Calculated properties

Ca3Mg2Te5 [P63/mmc] / r2SCAN+rVV10 / total (electronic + ionic) dielectric constant ε_0 for screening of a point charge 14.2
SnGe2O4 [Pbam] / DFT (r2SCAN) / total (electronic + ionic) dielectric constant ε_0 for screening of a point charge 15.6
Zn6InAl8Sb9Te6 [C2] / r2SCAN+rVV10 / total (electronic + ionic) dielectric constant ε_0 for screening of a point charge 11.7
rhombohedral germanium selenide [R3m] / r2SCAN+rVV10 / total (electronic + ionic) dielectric constant ε_0 for screening of a point charge 56.8
BiCuS2 [Pnma] / DFT-PBEsol / total (electronic + ionic) dielectric constant ε_0 for screening of a point charge 26.6